Q: What does PBE give for MnFe$_6$Co (space group P4/mmm) ((001) biaxial strain, ε = -1%)?
A: The D(E) averaged from about 0.2 eV below to about 0.2 eV above E$_F$ is 0.848 states/eV per atom, the spin polarisation in the vicinity of the Fermi level is 27.16 %, the largest on-site spin moment is 2.326 μ_B, the total energy per atom referenced to zero strain is 1.816 meV/atom and the mean in-plane normal stress in the tension-positive convention is -2.547 GPa.

Q: What does PBEsol give for CsCl-type LiPd?
A: The D(E) averaged from about 0.2 eV below to about 0.2 eV above E$_F$ is 0.349 states/eV per atom and the Fermi velocity averaged over the Fermi surface is 7.355 10⁵ m/s.

Task: estimate the r²SCAN result for Ti$_2$CdN$_2$ (space group P4mm) (under 10 GPa).
Answer: D(E) averaged from about 0.2 eV below to about 0.2 eV above E$_F$ 0.400 states/eV per atom

Task: estimate the RPBE result for Sr2ZnBi2 (space group Ibam).
Answer: D(E) averaged from about 0.2 eV below to about 0.2 eV above E$_F$ 0.075 states/eV per atom

Task: estimate the PBE+D3(BJ) result for NbPtS$_4$ (space group P2/m).
Answer: D(E) averaged from about 0.2 eV below to about 0.2 eV above E$_F$ 0.616 states/eV per atom

Task: estimate the AM05 result for CuAl$_2$ (space group I4/mmm) ((001) in-plane biaxial strain of +2.4%, no out-of-plane cell relaxation).
Answer: D(E) averaged from about 0.2 eV below to about 0.2 eV above E$_F$ 0.368 states/eV per atom and Fermi velocity averaged over the Fermi surface 11.20 10⁵ m/s

Q: What does PBEsol give for LiPd$_2$Tl (space group I4/mmm)?
A: The D(E) averaged from about 0.2 eV below to about 0.2 eV above E$_F$ is 0.255 states/eV per atom and the Fermi velocity averaged over the Fermi surface is 9.635 10⁵ m/s.

Q: What does LDA give for ordered Sn$_{1.5}$Si$_{0.5}$C (space group P3m1) (under 8 GPa)?
A: The D(E) averaged from about 0.2 eV below to about 0.2 eV above E$_F$ is 0.297 states/eV per atom.

Q: What does LAK give for GeMoCSn (space group R3m)?
A: The D(E) averaged from about 0.2 eV below to about 0.2 eV above E$_F$ is 0.800 states/eV per atom and the Fermi velocity averaged over the Fermi surface is 4.409 10⁵ m/s.

Q: What does PBEsol give for NiAs (space group Fm-3m)?
A: The D(E) averaged from about 0.2 eV below to about 0.2 eV above E$_F$ is 0.647 states/eV per atom.

Task: estimate the AM05 result for TiNb2CN2 (space group P3m1).
Answer: D(E) averaged from about 0.2 eV below to about 0.2 eV above E$_F$ 0.456 states/eV per atom

Q: What does LDA give for Ta$_2$VC$_3$ (space group Immm) ((100) biaxial strain, ε = +0.75%)?
A: The D(E) averaged from about 0.2 eV below to about 0.2 eV above E$_F$ is 0.421 states/eV per atom, the total energy per atom referenced to zero strain is 2.100 meV/atom and the mean in-plane normal stress in the tension-positive convention is 5.176 GPa.